Task: estimate the r²SCAN result for Rh6TaTi [No. 123].
Answer: resistivity times mean free path along worst axis 8.91 ×10⁻¹⁶ Ω m²

Task: estimate the r²SCAN result for Mg2Ti5C3 [R-3m].
Answer: resistivity times mean free path along worst axis 73.1 ×10⁻¹⁶ Ω m²

Task: estimate the r²SCAN result for SnGaPt2Ca [No. 129].
Answer: resistivity times mean free path along worst axis 35.0 ×10⁻¹⁶ Ω m²

Q: What does r²SCAN give for FeTb2C4 [No. 72]?
A: The resistivity times mean free path along worst axis is 552 ×10⁻¹⁶ Ω m².

Q: What does r²SCAN give for Ba2Pd2Cu [Immm]?
A: The resistivity times mean free path along worst axis is 43.9 ×10⁻¹⁶ Ω m².

Q: What does r²SCAN give for LaAu6In [Pmm2]?
A: The resistivity times mean free path along worst axis is 20.4 ×10⁻¹⁶ Ω m².

Task: estimate the r²SCAN+rVV10 result for ordered Ba0.5Sr0.5PdAs [No. 164].
Answer: resistivity times mean free path along worst axis 84.8 ×10⁻¹⁶ Ω m²

Q: What does r²SCAN give for ordered Ca3In1.5Al0.5 [No. 11]?
A: The resistivity times mean free path along worst axis is 96.5 ×10⁻¹⁶ Ω m².